Calculated properties

orthorhombic Sc₃AlN₄ (Cmmm, orthorhombic), point defect V(Al)⁰, 32-atom cell; LDA (remark: doubtful); total spin magnetic moment of the cell: 0.253 μB; largest atomic spin magnetic moment: 0.028 μB
cubic CeO₂, point defect Cuᵢ⁰, 24-atom cell; PBEsol; total spin magnetic moment of the cell: 0.975 μB; largest atomic spin magnetic moment: 0.160 μB